Within an independent-particle absorption spectrum (r2SCAN, shifted to HSE06's gap), Ti5WO13 (C2, #5) (gap: HSE06, wavelength: 589, thickness: 500) is found to have a calculated height of the onset of absorption above the band gap of 0.37 eV, a refractive index at 589 nm of 2.54 and a birefringence at 589 nm of 0.111.

CaO2 (I4/mmm, #139) (gap: own, wavelength: 589, thickness: 500) was studied in DFT-r2SCAN, where its calculated height of the onset of absorption above the band gap equals 0.29 eV, its calculated Kane energy of the transition across the least direct gap equals 0.00 eV, its refractive index at 589 nm equals 1.81 and its birefringence at 589 nm equals 0.167. Experimentally, CaO2 (I4/mmm) has a refractive index of 1.895 (tetragonal, at 589 nm).

Within an independent-particle absorption spectrum (r2SCAN+rVV10, shifted to G0W0's gap), KB3S5 (P1, #1) (gap: G0W0, wavelength: 589, thickness: 500) is found to have a calculated height of the onset of absorption above the band gap of 0.01 eV, a refractive index at 589 nm of 2.09 and a birefringence at 589 nm of 0.314.

MgNb2O4 (Pmma, #51) was studied in an independent-particle absorption spectrum (r2SCAN+rVV10, shifted to HSE06's gap), where its calculated height of the onset of absorption above the band gap equals 0.14 eV, its birefringence at 589 nm equals 1.642 and its refractive index at 589 nm equals 3.25.

Within an independent-particle absorption spectrum (r2SCAN+rVV10, shifted to HSE06's gap), InS (P63/mmc) is found to have a calculated height of the onset of absorption above the band gap of 0.09 eV, a birefringence at 589 nm of 0.210 and a refractive index at 589 nm of 2.79.

LuBO3 (P-62c, #190) (gap: HSE06, wavelength: 589, thickness: 500) was studied in an independent-particle absorption spectrum (r2SCAN, shifted to HSE06's gap), where its calculated height of the onset of absorption above the band gap equals 0.92 eV, its refractive index at 589 nm equals 1.75 and its birefringence at 589 nm equals 0.014.

Si2As11 (P2/m) (gap: HSE06, wavelength: 589, thickness: 500) was studied in an independent-particle absorption spectrum (r2SCAN, shifted to HSE06's gap), where its calculated height of the onset of absorption above the band gap equals 0.07 eV, its refractive index at 589 nm equals 4.10 and its birefringence at 589 nm equals 0.851.

LiCa3Mg5P5S (P3m1, #156) (gap: G0W0, wavelength: 589, thickness: 500) was studied in an independent-particle absorption spectrum (r2SCAN, shifted to G0W0's gap), where its calculated height of the onset of absorption above the band gap equals 2.11 eV, its refractive index at 589 nm equals 2.57 and its birefringence at 589 nm equals 0.034.